crystal; system; functional; remark; result
Sc-doped layered hexagonal GaN (33.3% of cation sites, layers held flat); fully relaxed Ga32Sc16N48 supercell, one special quasi-random structure; LDA; the same calculation in HSE06 missed its lab check; computed band gap (counting any defect levels) 1.88 eV
anatase polymorph of TiO2 with 1 O-site vacancy and substitution of 2 Ti by Dy per 12 formula units; most stable arrangement identified, P1 cell fully relaxed at 0 GPa; r²SCAN+rVV10; "not checked against measurements; the anatase cell is partly reconstructed; 4f levels left out"; "share of O in the valence band edge 0.93; share of Ti in the conduction band edge 0.90; share of O in the conduction band edge 0.09"